(0 0 1) monoclinic Co$_3$Se$_4$ surface, 10.6 Å thick layer / DFT-LDA / surface energy σ: 1.45 J/m²
(1 0 0) Ag$_2$SnTe$_3$ surface (Imm2), 6.8 Å thick layer / SevenNet-0 (machine-learned potential) / surface energy σ: 0.15 J/m²
(1 0 0) ZrMoTe$_8$ surface (P422), 19.7 Å thick layer / PET-OMat-S (machine-learned potential) / surface energy σ: 0.11 J/m²
KH2N (P42/ncm), (100) surface, 9.9 Å film / PET-OMat-S+D3(BJ) (machine-learned potential) / surface energy σ: 0.19 J/m²
V3Mn (Cmmm), (010) surface, 6.4 Å film / DFT (PBE) (remark: doubtful) / surface energy σ: 2.70 J/m²
(1 1 0) NaCl-type CsF surface, 17.1 Å thick layer / PET-MAD-S 1.6 (machine-learned potential) / surface energy σ: 0.31 J/m²
(11$\bar{2}$0) RuRh surface (R$\bar{3}$m), 4.0 Å thick layer / revPBE (remark: doubtful: it includes the strain energy of another functional's geometry) / surface energy σ: 2.37 J/m²
BaSi2 (P6/mmm), (11-20) surface, 8.2 Å film / DFT-LDA (remark: doubtful: it includes the strain energy of another functional's geometry) / surface energy σ: 0.60 J/m²